DFT results

Ru(cyclo[CH2CHCHCHCHCH])(CO)3 adsorbed on Ru(10-15) precovered with 5.9 CO per nm², supercell area of 1.69 nm² | rev-vdW-DF2 (remark: an adsorbate's ring lies on the surface, and has nearly left its metal; an adsorbed state may be short-lived) | shortest bond from adsorbate Ru to surface Ru: 2.66 Å | shortest bond from adsorbate C to surface Ru: 2.02 Å | shortest bond from adsorbate O to surface Ru: 2.23 Å | longest C-C bond length within the adsorbate: 1.52 Å | longest Ru-C bond length within the adsorbate: 2.26 Å | longest C-O bond length within the adsorbate: 1.23 Å